According to a mean-field microkinetic model on rev-vdW-DF2 (worse than guessing on published processes), Ir growth on the Ir(100) surface by thermal ALD with CpIr(CO)2/O<sub>2</sub>/H<sub>2</sub> cycles (doses: 10 Pa for 2 s then 100 Pa for 10 s then 100 Pa for 10 s, with 5 s purges) (remark: this model missed its lab check; the precursor already loosens a ligand as it lands; the model has no sink for the precursor's carbon, so any that stays limits growth; etching; that may be false, as this functional puts deposition too far uphill; the outcome rests on a by-product's vapour pressure, which is very unsure; etching may be this functional's error) has a net Ir loading per cycle at T = 400 °C of -3.3 atoms/nm². According to a mean-field microkinetic model on rev-vdW-DF2 (worse than guessing on published processes), a thermal ALD recipe for IrSi (pulse order: IrCl(CO)<sub>3</sub>, Si<sub>3</sub>H<sub>8</sub>) on IrSi(011) with Si surface termination (b < a < c cell) (doses: 10 Pa for 2 s then 100 Pa for 10 s, with 5 s purges) (remark: this model missed its lab check; growth from the precursor alone may be false; the model has no sink for the precursor's carbon, so any that stays limits growth; some by-products' volatility is assumed; no growth of IrSi, with solid SiO2 favoured; that may be false, as this functional puts deposition too far uphill) has a net Ir loading per cycle at T = 200 °C of 0.12 atoms/nm² and a net Si loading per cycle at T = 200 °C of 0.19 atoms/nm².